Computed values

Task: estimate the PBEsol result for Y3Si5/Si (La first, Sn fraction 1/3 in plane 1, doping 2.5 × 10²⁰ cm⁻³).
Answer: work of separation 2.92 J/m² and Fermi level's depth in the slab's own bands 0.00 eV

Task: estimate the PBE result for CoSi2 on Si, type A, Ni first, doped to 3 × 10²⁰ cm⁻³.
Answer: work of separation 2.37 J/m²